First-principles data

Compound  Case  Theory  Remark  Decadic logarithm of the 200 °C rate coefficient in s⁻¹  Decadic logarithm of the 300 °C rate coefficient in s⁻¹  Decadic logarithm of the 400 °C rate coefficient in s⁻¹
H out-diffusion at Al-terminated Al3Ti(110)  θ_H = 1.4 nm⁻², IS: lowest subsurface minimum at depth ≤ 2.15 Å, FS: lowest on-surface minimum, tunneling factor omitted  BEEF-vdW + harmonic transition-state theory on rescaled rev-vdW-DF2 geometries and vibrations  not checked against measurements  10.2  10.7  11.0